Formula	Space group	Method	Remark	Result	measured
NaCl-type SnSe	-	DFT-PBEsol	doubtful	Hill shear modulus 30.88 GPa; E_VRH 78.71 GPa; C11 146.5 GPa; C12 14.03 GPa; C44 17.49 GPa; Voigt-Reuss-Hill Poisson ratio ν_VRH 0.275	SnSe (Pnma): shear modulus 9.7 GPa (ultrasonic pulse echo), Poisson's ratio 0.37 (ultrasonic pulse echo); SnSe (α, Pnma): Young's modulus 39 GPa
CuAu-ordered AlGaN2	P-4m2	revPBE	-	Hill shear modulus 105.0 GPa; E_VRH 264.2 GPa; enthalpy of mixing ΔH_mix from the F-43m end members GaN and AlN 3.110 meV per atom; Voigt-Reuss-Hill Poisson ratio ν_VRH 0.258; polycrystalline P-wave velocity 8.489 km s⁻¹; transverse elastic wave velocity in the polycrystal 4.849 km s⁻¹	-
P2TaNbO8	Immm	DFT-PBEsol	-	Hill shear modulus 149.6 GPa; E_VRH 379.9 GPa; frequency of the highest optical mode at Γ in the computed cell 812.9 1/cm	-
Hf2ZrC2N	C2/m, #12	PET-OMat-S (machine-learned potential)	-	Hill shear modulus 171.3 GPa; E_VRH 414.4 GPa; frequency of the highest optical mode at Γ in the computed cell 660.6 1/cm; enthalpy of mixing ΔH_mix from the C2/m end members Hf2ZrN3 and Hf2ZrC3 -63.90 meV per atom; Voigt-Reuss-Hill Poisson ratio ν_VRH 0.209; polycrystalline P-wave velocity 6.559 km s⁻¹	-